* Sn2Pb2In (I4/mmm, no. 139): r²SCAN+rVV10 net magnetic moment 0.00 μB per atom
* CrBeF6 (R-3, no. 148): r²SCAN+U volume 9.9 Å³ per atom
* TiZrTe4 (P2/m, no. 10): PBEsol coherence length without defects 3856 nm, product of λ and the phonons' mean square energy 97 meV², London penetration depth without defects 72 nm, logarithmic mean energy of the phonons that couple 13.3 meV
* BeLi2SbH (P3m1, no. 156): a calculation of effective masses (r²SCAN on HSE06's structure, without spin-orbit coupling) hole mass in the lightest direction 0.23 mₑ, hole mass in the heaviest direction 10.68 mₑ, holes' distance to the next band at their edge 0.00 eV, electrons' least distance to the next band, among the states near their edge 3.49 eV, holes' least distance to the next band, among the states near their edge 0.00 eV
* SnHf2C MAX phase: PBEsol volume 16.9 Å³ per atom
* NiSrO3 (P6_3mc, no. 186): r²SCAN+U volume 12.0 Å³ per atom
* GaPd2Ca (Fm-3m, no. 225): PBEsol density 7.91 g/cm³, states at Fermi level 0.52 per eV per atom
* ZnTl2Br4 (Pnma, no. 62): r2SCAN electronic permittivity 4.12
* enargite-type Cu3PS4: r²SCAN+rVV10 density 4.29 g/cm³, energy above competing phases -69 meV/atom, cohesive energy 3.91 eV/atom
* MgCl2O4 (C2, no. 5): r2SCAN density 2.45 g/cm³, energy above competing phases 369 meV/atom, cohesive energy 2.81 eV/atom
* SrSiF6 (R-3, no. 148): HSE06 theoretical least direct gap 10.10 eV
* CsBrF2 (R-3m): G0W0 with spin-orbit coupling theoretical band gap 6.94 eV
* InAl3P4 (R3m): r²SCAN+rVV10, averaged at 300 K mean hole mass 0.74 mₑ
* Zn15Ni2Lu2 (R-3m, no. 166): r2SCAN theoretical band gap 0.00 eV
* InTeBr (Pnnm, no. 58): HSE06 theoretical band gap 2.41 eV
* Li3S2 (P2_1/c, no. 14): r2SCAN theoretical band gap 2.07 eV
* CrLi2P2 (P6_3/mmc, no. 194): r2SCAN largest atomic moment 1.91 μB, magnetisation 0.00 T, size of the spin polarisation at Fermi level 0.0 %, lead of parallel spins over the best other order -74 meV per magnetic atom
* Ni2P (P-62m): r2SCAN net magnetic moment 0.00 μB per atom
* CuSeS (P2_13, no. 198): r2SCAN volume 17.6 Å³ per atom
* Na3KS4 (Pmm2, no. 25): r2SCAN volume 24.6 Å³ per atom
* LiHgAlF6 (P-31c): r2SCAN net magnetic moment 0.00 μB per atom
* AcLaO2Te (Cmmm, no. 65): DD-r²SCANH with spin-orbit coupling excess of the least direct gap over the band gap by DD-r2SCANH 0.09 eV
* CdZnC2O6 (P-3, no. 147): r2SCAN volume 10.4 Å³ per atom
* ZrGeSi (Cmcm, no. 63): r2SCAN resistivity at 300 K of a square wire 8 nm wide in r2SCAN 42.5 μΩ cm